Computed values

GaAlNAs (P3m1, No. 156) by OFR2 → density of states within about 0.2 eV of the Fermi level 0.126 states/eV per atom
Ti₂CoNiSi₂ (R3m, No. 160) by PBEsol → density of states within about 0.2 eV of the Fermi level 0.669 states/eV per atom, shear modulus (Hill average) 44.44 GPa, Young's modulus (Hill average) 121.7 GPa, elastic constant C11 227.5 GPa, elastic constant C12 111.0 GPa, elastic constant C13 128.0 GPa
SrAuGe₂ (Cmcm, No. 63) by LDA (VWN) → density of states within about 0.2 eV of the Fermi level 0.391 states/eV per atom
Sn₃ZnTe₄ (R-3m, No. 166) by PBEsol → density of states within about 0.2 eV of the Fermi level 0.182 states/eV per atom
Zr2TiC2 (P4/mbm) by r²SCAN → density of states within about 0.2 eV of the Fermi level 0.787 states/eV per atom
Fe7Ni2 (P-3m1), +3.6% biaxial strain in the (0001) plane, other dimensions held by HISS (remark: doubtful: the cells may be in different spin or electronic states, so their differences needn't come from the stated change) → density of states within about 0.2 eV of the Fermi level 0.258 states/eV per atom, spin polarisation near the Fermi level -20.46 %, largest spin moment on one atom 3.236 μB
Sr₂PtCoSi₂ (P-4m2, No. 115), ε_biax = -0.8% in the (001) plane by HSE06 → density of states within about 0.2 eV of the Fermi level 0.244 states/eV per atom
Zr₃GeP (Cmcm, No. 63) by LDA → density of states within about 0.2 eV of the Fermi level 0.695 states/eV per atom